First-principles data

r²SCAN+rVV10 gives a C atom (in C5H9N2, which has no bond to the surface; bonded to 3 H and N; one of 2 alike) of reacted 1,3-dimethylimidazol-2-ylidene (turned into C5H9N2 (with H from the slab, with no bond to the surface)) on TiN(111) slab capped by a complete O plane in place of the next N plane, with one O–H bond per three capping O atoms (coverage 1.08 × 10¹⁴ cm⁻²) (remark: an idealized termination; other products may be lower) a bond length C-H of 1.09 Å, a bond length C-N of 1.45 Å and a height above the adsorbate-free surface's top heavy atom of 2.5 Å.
r²SCAN+rVV10 gives a surface C atom (bonded to 3 H, and to O of the adsorbate; 1.4 Å above the adsorbate-free surface's top heavy atom) beside reacted O3 (turned into CH3O3 (with CH3 from the slab, on Si)) on α-cristobalite SiO2(101) slab with 4.9 Si-bound CH3 per nm² of surface (coverage 0.61 × 10¹⁴ cm⁻²) (remark: other products may be lower) a bond length C-H of 1.09 Å and a bond length C-O (to the adsorbate) of 1.42 Å.
r²SCAN+rVV10 predicts that a C atom (in C10H14IrO4; bonded to H and 2 C; one of 2 alike) of the adsorbed product of the step Si-H* + Ir(acac)3 → Si-Ir(acac)2* + Hacac on hydrogen-passivated Si(100)-2×1 surface with a single H on every dimer atom (coverage 0.85 × 10¹⁴ cm⁻²) (remark: the product may have lower forms) has a bond length C-H of 1.08 Å, a bond length C-C of 1.40 Å and a height above the adsorbate-free surface's top heavy atom of 3.2 Å.
r²SCAN+rVV10 predicts that a C atom (bonded to 2 H, C and S) of intact adsorbed EtSH on clean AlN(10-10) (coverage 1.08 × 10¹⁴ cm⁻²) (remark: at best metastable, as a reacted form is lower) has a bond length C-H of 1.09 Å, a bond length C-C of 1.52 Å, a bond length C-S of 1.84 Å and a height above the adsorbate-free surface's top heavy atom of 3.1 Å.
r²SCAN+rVV10 predicts that a C atom (bonded to H, 2 C and Pt) of intact adsorbed Pt(MeCp)Me3 on pristine iridium (111) substrate (coverage 0.98 × 10¹⁴ cm⁻²) has a bond length C-H of 1.08 Å, a shortest bond length C-C of 1.40 Å, a longest bond length C-C of 1.48 Å, a bond length C-Pt of 2.38 Å and a height above the adsorbate-free surface's top heavy atom of 2.9 Å.
r²SCAN+rVV10 predicts that a C atom (in C2H5Zn; bonded to 3 H and C) of reacted ZnEt2 (split into C2H5Zn (on N and Si) and C2H5 (on Si)) on clean β-Si3N4(0001) surface (coverage 0.67 × 10¹⁴ cm⁻²) (remark: the surface is metastable, as it has a lower form; other products may be lower) has a bond length C-H of 1.09 Å, a bond length C-C of 1.54 Å and a height above the adsorbate-free surface's top heavy atom of 2.6 Å.
r²SCAN+rVV10 predicts that a C atom (bonded to H, 2 C and Co; one of 5 alike) of intact adsorbed CoCp(CO)2 on amorphous Al2O3 with 7.2 OH groups/nm² (coverage 0.90 × 10¹⁴ cm⁻²) (remark: one small patch, and a learned potential made the glass; the surface is metastable, as it has a lower form) has a bond length C-H of 1.08 Å, a shortest bond length C-C of 1.40 Å, a longest bond length C-C of 1.44 Å, a bond length C-Co of 2.09 Å and a height above the adsorbate-free surface's top heavy atom of 1.7 Å.
r²SCAN+rVV10 predicts that a C atom (in C2H6ClSi; bonded to 3 H and Si; one of 2 alike) of reacted SiMe2Cl2 (split into C2H6ClSi (on O and Ru) and Cl (on Ru)) on O(2×2)/Ru(0001) surface with hcp-site O at 1/4 ML coverage (coverage 0.99 × 10¹⁴ cm⁻²) (remark: other products may be lower) has a bond length C-H of 1.09 Å, a bond length C-Si of 1.84 Å and a height above the adsorbate-free surface's top heavy atom of 2.9 Å.
r²SCAN+rVV10 gives a C atom (bonded to H and 2 O, and to Ni of the surface) of intact adsorbed HCOOH on clean NiAl(110) (coverage 1.08 × 10¹⁴ cm⁻²) a bond length C-H of 1.09 Å, a shortest bond length C-O of 1.35 Å, a longest bond length C-O of 1.57 Å, a bond length C-Ni (to the surface) of 1.96 Å and a height above the adsorbate-free surface's top heavy atom of 1.7 Å.
r²SCAN+rVV10 gives a C atom (in C3H7ClSi; bonded to 3 H and C) of reacted Si(nPr)Cl3 (split into C3H7ClSi (on Co) and 2 × Cl (on Co)) on bare Co(0001) (coverage 1.19 per nm²) (remark: other products may be lower) a bond length C-H of 1.09 Å, a bond length C-C of 1.52 Å and a height above the adsorbate-free surface's top heavy atom of 5.6 Å.
r²SCAN+rVV10 gives a C atom (in C6H15O3Si; bonded to 3 H and C; one of 3 alike) of the adsorbed product of the step O-H* + Si(OEt)4 → O-Si(OEt)3* + EtOH on OH-terminated m-HfO2(-111) (terminal OH: 2.3 nm⁻², bridging OH: 2.3 nm⁻²) (coverage 0.76 × 10¹⁴ cm⁻²) (remark: the product may have lower forms) a bond length C-H of 1.09 Å, a bond length C-C of 1.51 Å and a height above the adsorbate-free surface's top heavy atom of 2.0 Å.
r²SCAN+rVV10 gives a C atom (in C5H5; bonded to H and 2 C, and to Pt of the surface; one of 5 alike) of the adsorbed product of the step RuCp2 → Ru(C5H5)* + C5H5* on pristine platinum (111) substrate (coverage 0.94 × 10¹⁴ cm⁻²) (remark: the program warned about the relaxation's electronic state; the product may have lower forms) a bond length C-H of 1.08 Å, a shortest bond length C-C of 1.43 Å, a longest bond length C-C of 1.48 Å, a bond length C-Pt (to the surface) of 2.18 Å and a height above the adsorbate-free surface's top heavy atom of 2.2 Å.